Computed values

compound; symmetry; functional; remark; result
CuAm2(SO4)2(TeO3)2; P-1, No. 2; r²SCAN shifted to the HSE06 gap; -; photon energy at which the direct absorption coefficient reaches 10 μm⁻¹ 6.38 eV
BaP2 (barium phosphide); C2/m, No. 12; r²SCAN+rVV10 shifted to the HSE06 gap; -; "photon energy at which the direct absorption coefficient reaches 10 μm⁻¹ 1.22 eV; absorption coefficient at 589 nm from direct transitions 17 per μm"
Na3BiPu2Se6 (sodium bismuth plutonium selenide); C2/m, No. 12; r²SCAN+rVV10 shifted to the HSE06 gap; -; photon energy at which the direct absorption coefficient reaches 10 μm⁻¹ 4.11 eV
Rb4Pr3NpS8 (rubidium praseodymium neptunium sulfide); R-3m, No. 166; r²SCAN+rVV10 shifted to the HSE06 gap; 4f levels left out; photon energy at which the direct absorption coefficient reaches 10 μm⁻¹ 4.06 eV